Simulation summary

PBE+D3(BJ) gives MgPbCSe (space group R3m, rhombohedral) a density of states within about 0.4 eV of the Fermi level of 0.273 states/eV per atom.
revTPSS gives Pd replacing Au (Pd_Au) in AuAgHg2 (space group Pmm2, orthorhombic) (with 25% palladium and -1.5% equibiaxial strain parallel to (001) in the ordered crystal's frame) a density of states within about 0.4 eV of the Fermi level of 0.311 states/eV per atom.
DFT-r2SCAN predicts that Al replacing Ni (Al_Ni) in CoPtPdNi (space group Pmmm, orthorhombic) (with 25% aluminum) has a density of states within about 0.4 eV of the Fermi level of 0.832 states/eV per atom, a spin polarisation near the Fermi level of -64.27 %, a net spin moment of the cell of 13.16 μB and a largest spin moment on one atom of 2.213 μB.
DFT-r2SCAN predicts that Ta2WMoC4 (space group C2) has a density of states within about 0.4 eV of the Fermi level of 0.517 states/eV per atom.
DFT-PBE gives Ta2WMoS8 (space group Pmm2, orthorhombic) (remark: doubtful) a density of states within about 0.4 eV of the Fermi level of 0.410 states/eV per atom.
DFT-PBEsol predicts that neutral interstitial H (H_i) in PbCdTe2 (space group R-3m, rhombohedral) (simulation box of 28 atoms) has a density of states within about 0.4 eV of the Fermi level of 0.151 states/eV per atom.
revPBE gives WSiC2 (space group P-4m2) a density of states within about 0.4 eV of the Fermi level of 0.639 states/eV per atom.
PBE+D2 predicts that a neutral C-on-Ge antisite (C_Ge) (site 2 of 2) in Si3CGe2 (space group P3m1, trigonal) (simulation box of 24 atoms) has a density of states within about 0.4 eV of the Fermi level of 0.130 states/eV per atom.
DFT-PBEsol predicts that Nb substituting for Cr (site 3 of 3) in TiCr3Al2C2 (space group P3m1) (16.7% Nb) has a density of states within about 0.4 eV of the Fermi level of 0.675 states/eV per atom.
DFT (LDA) gives the (11-20) surface plane of MnBi (manganese bismuth) (space group P63/mmc, hexagonal) (4.3 Å thick film) a density of states within about 0.4 eV of the Fermi level of 0.674 states/eV per atom, a spin polarisation near the Fermi level of 2.23 % and a largest spin moment on one atom of 4.020 μB.
DFT-PBEsol predicts that NaHgH3 (space group Pm-3m, cubic) has a density of states within about 0.4 eV of the Fermi level of 0.109 states/eV per atom and a highest zone-centre vibration of the computed cell of 1183 cm⁻¹.
rev-vdW-DF2 predicts that Fe2AsI (space group P4mm, tetragonal) has a density of states within about 0.4 eV of the Fermi level of 0.710 states/eV per atom, a spin polarisation near the Fermi level of -7.27 %, a shear modulus (Hill average) of 26.27 GPa, a Young's modulus (Hill average) of 65.80 GPa, an elastic constant C11 of 95.39 GPa and an elastic constant C12 of 59.47 GPa.